Q: What does HSE06 hybrid DFT give for Ca2FeTa2O8 in C2/c?
A: The computed minimum direct band gap is 3.42 eV and the computed E$_{gap}$ with SO coupling is 3.36 eV.